Computed values

| crystal | space group | method | result |
|---|---|---|---|
| Ba7Ca8Ni(O2)16 | P1 | PBE0 | calculated VBM–CBM gap 4.08 eV |
| CsSeS | P-1 | r2SCAN+rVV10 | magnetic moment per atom 0.00 Bohr magnetons per atom |